Computed values

Ga2AlB3N6 in Amm2, No. 38
functional: PBEsol+D3(BJ)
electron effective mass: 0.48 electron masses

TiNbSi2 in Pmm2, No. 25
functional: DFT-PBEsol
formation energy: -0.52 eV per atom

HfZrTi2O8 in C2/m, +1% biaxial strain in the (100) plane, other dimensions held
functional: DFT-PBE
theoretical band gap: 2.02 eV

cubic calcium titanium oxide, at 16 GPa
functional: DFT-PBE
theoretical smallest direct gap: 2.438 eV
measured: CaTiO3 (orthorhombic perovskite, Pnma) at ambient pressure: smallest direct gap 3.5 eV (Gamma-Gamma, approximate)